{"compound": "3C-SiC:V (F-43m, 1.56% of Si sites, [V] = 7.6×10²⁰ cm⁻³)", "system": "periodically repeated neutral impurity with -42m point symmetry, at the pure host's r2SCAN lattice constants, SOC not included", "method": "LAK on r²SCAN geometries", "remark": "not checked against measurements; another form is close in energy, and other methods may prefer it", "share of the conduction band edge on V [%]": 6.4, "spin splitting of the conduction band edge (minority minus majority) [eV]": 0.017}